{"formula": "aqueous cleavage of the Si-Si bond of SiF3-SiF3 (a cluster model of silicon) by water", "case": "associative route in pure H₂O, 3 explicit waters in addition to the reactants", "xc": "r2SCAN-D4/SMD//B3LYP-D4", "remark": "this method missed its lab check", "maximum Gibbs energy rise from the reactants or any minimum to a later transition state at 25 °C [kJ/mol]": 60.2, "decadic logarithm of the Eyring–Polanyi rate per bond in s⁻¹ at 25 °C in neat water": 2.3}
{"formula": "Si–Ge bond-breaking reaction in the etching of SiGe by aqueous HF2⁻ with NH4⁺, modeled by the SiH2(OH)-GeH3 cluster", "case": "associative mechanism, 3 additional explicit waters, preformed etchant complex at 1 mol/L", "xc": "r2SCAN-D4/SMD//B3LYP-D4", "remark": "this method missed its lab check; ωB97M-V's barriers for Ge and SiGe are far above those from measured etch rates", "maximum Gibbs energy rise from the reactants or any minimum to a later transition state at 25 °C [kJ/mol]": 51.5, "log10 of the Eyring rate constant per bond (s⁻¹) at 25 °C and 1 M preassociated etchant": 3.8}